First-principles data

| compound | symmetry | system | theory | remark | result | experiment |
|---|---|---|---|---|---|---|
| MnCo₂Al₂Ga₂ | P4̄m2 | - | TASK | - | DOS within ~0.4 eV of E_F 0.483 states/eV per atom; spin polarization ratio near the Fermi energy 7.76 %; highest spin moment of any atom 3.380 μ_B | - |
| Lu2AsTe | P-3m1 | - | HSE06 | - | DOS within ~0.4 eV of E_F 0.327 states/eV per atom | - |
| RuCo2NiRh2Al6 | Pmm2 | - | r2SCAN+rVV10 | - | DOS within ~0.4 eV of E_F 0.319 states/eV per atom | - |
| TiAlRu | Pmma | - | r²SCAN | - | DOS within ~0.4 eV of E_F 0.604 states/eV per atom; VRH shear modulus G 67.43 GPa; E_Hill 176.2 GPa; Hill-averaged Poisson ratio 0.306; longitudinal acoustic velocity (polycrystalline average) 6.103 km/s; transverse elastic wave velocity in the polycrystal 3.224 km/s | - |
| La₂NiAlO₆ | R3̄ | nonmagnetic calculation | PBEsol | - | DOS within ~0.4 eV of E_F 0.351 states/eV per atom; energy with respect to the ferromagnetically initialized state 86.46 meV per Ni atom | - |
| LaLu₂O₄ | Cmcm | - | vdW-DF-cx | - | DOS within ~0.4 eV of E_F 0.225 states/eV per atom | - |
| Ti₆Al₃C₂N | P6₃22 | (0001) plane strained biaxially by -0.75% | r²SCAN | - | DOS within ~0.4 eV of E_F 0.400 states/eV per atom; strain energy E_s 1.946 meV per atom; avg. in-plane stress (+ = tension) -2.529 GPa | - |
| Co₃Pt₈ | C2/m | fixed Co₃Ni₈ cell | r²SCAN | - | DOS within ~0.4 eV of E_F 0.760 states/eV per atom; spin polarization ratio near the Fermi energy -16.66 %; highest spin moment of any atom 1.704 μ_B | - |
| URh2Si2 | Fmmm | - | PBEsol+SOC | - | DOS within ~0.4 eV of E_F 1.300 states/eV per atom; highest spin moment of any atom 1.297 μ_B; maximum on-site orbital magnetic moment (absolute value) 1.991 μ_B | URh2Si2 (ThCr2Si2 type, I4/mmm): ordered moment 1.95 μB (for U) |
| C2CuN2Se2 | P21/c | on the lattice of C2HgN2Se2 | r2SCAN+D3(BJ) | - | DOS within ~0.4 eV of E_F 0.307 states/eV per atom; spin polarization ratio near the Fermi energy -46.02 %; highest spin moment of any atom 0.334 μ_B | - |
| Sc₆Cu₄AlIn | Pmmm | - | GAM | - | DOS within ~0.4 eV of E_F 0.897 states/eV per atom | - |
| Pd5P | Cmme | - | PBEsol | - | DOS within ~0.4 eV of E_F 0.879 states/eV per atom | - |
| manganese(II) selenide (MnSe) | P6₃/mmc | two-up, two-down spin sequence | PBEsol+SOC | - | DOS within ~0.4 eV of E_F 0.725 states/eV per atom; highest spin moment of any atom 3.666 μ_B; maximum on-site orbital magnetic moment (absolute value) 0.024 μ_B; relative total energy (ferromagnetic start = 0) -38.86 meV per Mn atom | - |
| Al5Cd | Pmma | on the lattice of Al5Zn | HSE06 | doubtful: the k-mesh, or the interpolation on it, may be too coarse | DOS within ~0.4 eV of E_F 0.303 states/eV per atom | - |
| BeCu₂PbTe₄ | C2 | - | PBEsol | - | DOS within ~0.4 eV of E_F 0.378 states/eV per atom | - |
| NbMoSe₅ | P2₁/m | - | rMGGAC | - | DOS within ~0.4 eV of E_F 0.206 states/eV per atom | - |
| Y₅HfZn₆ | Immm | - | EV93 | - | DOS within ~0.4 eV of E_F 0.822 states/eV per atom | - |
| HfZr2VTe8 | C2/m | - | rev-vdW-DF2 | - | DOS within ~0.4 eV of E_F 0.474 states/eV per atom; spin polarization ratio near the Fermi energy 38.94 %; highest spin moment of any atom 1.518 μ_B | - |
| Pt₃Pd₂In | Fddd | (001) plane strained biaxially by -3% | PBEsol | - | DOS within ~0.4 eV of E_F 0.827 states/eV per atom; avg. in-plane stress (+ = tension) -8.034 GPa | - |
| Ti2Ta2SSe7 | P3m1 | - | HSE06+D3(BJ) | - | DOS within ~0.4 eV of E_F 0.317 states/eV per atom | - |
| MgZnLa2In2 | Cmme | - | HSE06 | - | DOS within ~0.4 eV of E_F 0.752 states/eV per atom | - |
| paramontroseite vanadium(IV) oxide | Pnma | - | BEEF-vdW | - | DOS within ~0.4 eV of E_F 0.508 states/eV per atom; spin polarization ratio near the Fermi energy 95.56 %; highest spin moment of any atom 1.050 μ_B | - |
| aluminium arsenide (AlAs) | I4/mmm | - | WC | - | DOS within ~0.4 eV of E_F 0.339 states/eV per atom | - |
| Ba₄Cu₈SnBiAs₆ | I4̄2m | fixed Ba₄Ag₈SnBiAs₆ cell | r²SCAN | - | DOS within ~0.4 eV of E_F 0.362 states/eV per atom | - |
| ZrPt₅Co₂ | I4/mmm | nonmagnetic calculation | HSE12s | - | DOS within ~0.4 eV of E_F 0.372 states/eV per atom | - |
| K₂ZrPoO₆ | P4/mmm | 33% unlike-species pairs, P4/mmm ordering | LDA | - | DOS within ~0.4 eV of E_F 0.480 states/eV per atom | - |
| SrFeCr₂O₈ | P3̄m1 | - | optB88-vdW+U | doubtful: the run may have ended in a false, metastable or unconverged electronic or spin state | DOS within ~0.4 eV of E_F 0.233 states/eV per atom; spin polarization ratio near the Fermi energy -99.97 %; highest spin moment of any atom 4.037 μ_B | - |
| Hf₅S₂Se₆Te₂ | P3m1 | - | LAK | - | DOS within ~0.4 eV of E_F 0.169 states/eV per atom | - |
| MoTaS4 | Pmmn | - | mBEEF | - | DOS within ~0.4 eV of E_F 0.435 states/eV per atom | - |
| Nb3Mn5Co3Zn | P3m1 | - | optB86b-vdW | - | DOS within ~0.4 eV of E_F 1.294 states/eV per atom; spin polarization ratio near the Fermi energy -5.47 %; highest spin moment of any atom 1.478 μ_B | - |
| Lu₆Se₅ | C2/m | (001) plane strained biaxially by +0.8% | HSE06 | - | DOS within ~0.4 eV of E_F 0.459 states/eV per atom | - |
| Cr₄Al₁₁ | P1̄ | 12 GPa | rSCAN | doubtful: the cells may differ in a second way, such as a distortion that only some of them made, so their differences needn't come from the stated change | DOS within ~0.4 eV of E_F 0.388 states/eV per atom; spin polarization ratio near the Fermi energy -22.90 %; highest spin moment of any atom 0.998 μ_B | - |